First-principles data

| crystal | space group | functional | volume [Å^3/atom] |
|---|---|---|---|
| Nb$_{6}$IrSi | F4$_{1}$32 | r²SCAN | 16.8 |
| Pb$_{12}$Bi$_{2}$Se$_{15}$ | R-3m | r2SCAN+rVV10 | 28.9 |
| SrMg(TeO3)2 | Pnma | r²SCAN | 16.6 |
| Sr$_{3}$Ca$_{2}$ZrIr | P4/nmm | r²SCAN | 40.7 |